First-principles data

MnP-type palladium monosilicide (space group No. 62) by r²SCAN (remark: not checked against measurements) => ħ²ω_p² (Drude, E ∥ a) 37.4 eV², b-axis Drude plasma energy squared 27.9 eV², (ħω_p,c)² 24.4 eV²